{"compound": "Gd3In3Pd2Rh4", "space_group": "#44", "method": "PET-OMat-S (machine-learned potential)", "remark": "doubtful: the cell and its end members may not have kept one structure", "E_mix (ref. GdPd2In and GdRh2In, both Fm-3m) [meV atom⁻¹]": 16.98}